barium gallium silicide (Ba₂Ga₃Si) [No. 187] by r2SCAN → calculated bandgap 0.00 eV
strontium calcium cadmium phosphide (SrCaCdP₂) [No. 36] by r2SCAN+rVV10 → calculated bandgap 1.38 eV
W-Mn-Ir compound W₅MnIr₆ [No. 71] by r2SCAN → calculated bandgap 0.00 eV
cerium uranium nitride (Ce₃UN₆) [No. 148] by HSE06 → calculated bandgap 2.47 eV
LaHBr₂ [No. 194] by HSE06 → calculated bandgap 4.90 eV
Ag2InSbSe4 [I-4m2] by HSE06 → calculated bandgap 0.00 eV
CaY3Pt4 [Pm] by r2SCAN → calculated bandgap 0.00 eV
Sr3Cu2O4Cl2 [I4/mmm] by r2SCAN+U → calculated bandgap 0.95 eV
yttrium manganese palladium oxide (Y₂MnPdO₆) [No. 14] by HSE06 → calculated bandgap 1.74 eV
potassium metaplumbate (K₂PbO₃) [No. 36] by HSE06 → calculated bandgap 2.74 eV
Cu2MgTe3 [P21/m] by HSE06 → calculated bandgap 0.00 eV
C₁₃H₁₃NO₂ [No. 9] by HSE06 → calculated bandgap 4.63 eV
Pb₂InP₃O₁₁ [No. 14] by HSE06 → calculated bandgap 5.74 eV
BaAg5Se4 [Immm] by r2SCAN+rVV10 → calculated bandgap 0.00 eV
C₄H₈ClN₃O [No. 14] by HSE06 → calculated bandgap 5.40 eV
Y₆As₅P [No. 12] by HSE06 → calculated bandgap 0.00 eV
AlEuTeO₆ [No. 149] by r2SCAN → calculated bandgap 0.56 eV
Ti-Mo-Zn compound Ti₂MoZn [No. 225] by r2SCAN → calculated bandgap 0.00 eV
rubidium potassium beryllium iodide (RbKBeI₄) [No. 11] by HSE06 → calculated bandgap 4.95 eV
Ba-Pd-Ga compound Ba₄Pd₃Ga [No. 25] by r2SCAN → calculated bandgap 0.00 eV
cesium scandium protactinium telluride (Cs₂ScPaTe₄) [No. 10] by r2SCAN+rVV10 → calculated bandgap 0.00 eV
yttrium cobalt boride (Y₂CoB₁₀) [No. 55] by r2SCAN → calculated bandgap 0.00 eV
K₃PuB₂O₆ [No. 12] by r2SCAN → calculated bandgap 1.10 eV
rubidium cobalt manganese chloride (Rb₂CoMnCl₆) [No. 166] by HSE06 → calculated bandgap 4.08 eV